{"formula": "rhombohedral Sr2CaAsPO8", "sg": "No. 160", "xc": "MACE-MPA-0 (machine-learned potential)", "volume [Å³/atom]": 13.5}
{"formula": "monoclinic Li4Si2TeSe4S", "sg": "No. 8", "xc": "r2SCAN", "volume [Å³/atom]": 23.6}
{"formula": "triclinic Li2IrI3Br3", "sg": "No. 1", "xc": "rVV10", "volume [Å³/atom]": 28.3}
{"formula": "orthorhombic TiV6Mo5", "sg": "No. 65", "xc": "PET-OMat-S (machine-learned potential)", "volume [Å³/atom]": 14.6}
{"formula": "tetragonal Ta2V2Cr3W5Mo4", "sg": "No. 121", "xc": "MACE-MPA-0 (machine-learned potential)", "volume [Å³/atom]": 15.1}
{"formula": "monoclinic MgSbSe2I", "sg": "No. 12", "xc": "HSE06", "volume [Å³/atom]": 28.3}
{"formula": "cubic PtIn", "sg": "No. 221", "xc": "SevenNet-l3i5 (machine-learned potential)", "volume [Å³/atom]": 18.4}
{"formula": "monoclinic Au2CuSn4", "sg": "No. 12", "xc": "PBEsol", "volume [Å³/atom]": 22.1}
{"formula": "monoclinic Sc5GeSe2S3", "sg": "No. 12", "xc": "r²SCAN+SOC", "volume [Å³/atom]": 20.7}
{"formula": "triclinic SrInBF6", "sg": "No. 1", "xc": "rVV10", "volume [Å³/atom]": 17.3}
{"formula": "monoclinic Cs2SrSn2S4", "sg": "No. 12", "xc": "HSE06", "volume [Å³/atom]": 32.8}
{"formula": "monoclinic Hf2TiCrC4", "sg": "No. 12", "xc": "MACE-MPA-0 (machine-learned potential)", "volume [Å³/atom]": 10.9}